First-principles data

HSE06 run on Y4BiTe3 [I4/mmm, No. 139] (remark: doubtful: it includes the strain energy of another functional's geometry) finished: formation enthalpy = -1.4 eV atom⁻¹